Calculated properties

When CuZrHf2 in P4/mmm, tetragonal is calculated with SevenNet-0 (machine-learned potential), the average volume per atom is 19.9 Å3/atom.